DFT results

crystal; symmetry; case; functional; remark; result
Ca5PdAg4; P4/mmm; (101) surface, 7.1 Å film; HSE; doubtful: it includes the strain energy of another functional's geometry; surface energy σ 0.66 J/m^2
TiTa6Nb2 (11-20) surface; P-3m1, trigonal; 4.6 Å film; MACE-MPA-0 (machine-learned potential); -; surface energy σ 2.09 J/m^2
Ta2WCN2; P1, triclinic; substitutional S impurity at the N site (site 2 of 2), 1 in 12; LDA; doubtful: it includes the strain energy of another functional's geometry; energy of substitution 3.93 eV
Cd2Pb3Sn3S8; Pmm2, orthorhombic; -; r²SCAN; -; mean interatomic distance between cadmium and its 6 nearest neighbouring atoms 2.815 angstrom
BaCu2Te2; Pnma, orthorhombic; -; HSE; -; mean atomic volume 26.3 Å3/atom
PbO (100) surface; P212121, orthorhombic; 7.9 Å film; GAM; -; IP 4.42 eV
In2BiTe (001) surface; Cmcm, orthorhombic; 15.3 Å film; LDA; doubtful: it includes the strain energy of another functional's geometry; surface energy σ 0.34 J/m^2
La2CoPtO6; P21/c; (010) surface, 11.6 Å film; HSE; -; magnetization M 0.30 μB/atom
Ir2Rh (001) surface; Immm, orthorhombic; 16.2 Å film; v2-sregTM; -; electron work function 4.86 eV
Mn5Co; P-62m, hexagonal; -; MEAM (force field); -; "arithmetic mean of the Voigt and Reuss shear moduli 39.35 GPa; Hill-averaged Young's modulus 108.5 GPa; second-order elastic constant C11 207.5 GPa; second-order elastic constant C12 128.0 GPa; second-order elastic constant C13 109.2 GPa; second-order elastic constant C33 226.3 GPa"
Al4P2BiAs; I-4, tetragonal; -; GGA-PBEsol; -; "polycrystalline longitudinal elastic wave velocity v_l 5.454 km s⁻¹; transverse sound velocity v_t of the polycrystalline aggregate 3.043 km s⁻¹; θ_D from the mean sound velocity 352.4 K"
Cd2HgTe3; Pmn21, orthorhombic; substitutional In impurity at the Cd site (site 1 of 2), 1 in 8; HSE; -; "calculated maximum gap around the Fermi energy 0.459 eV; calculated energy gap between occupied and unoccupied states 0.000 eV"
MnP-type ZrTe; -; -; mBEEF; -; mean density of states in a window of roughly ±0.4 eV centred on E_F 0.455 states/eV per atom
V2CAs2; R-3m, rhombohedral; atomically thin sheet, 2 layers; r2SCAN+D3(BJ); -; "mean nearest-neighbour (NN) spacing 2.251 angstrom; thickness between the outermost atoms 15.61 angstrom; mean layer spacing 9.562 angstrom"
BeP2; C2/c; -; HSE; -; "calculated maximum gap around the Fermi energy 1.539 eV; calculated energy gap between occupied and unoccupied states 1.539 eV"
Ba2ZnAl7; P-4m2, tetragonal; -; r2SCAN+D3(BJ)+SOC; -; mean density of states in a window of roughly ±0.4 eV centred on E_F 0.275 states/eV per atom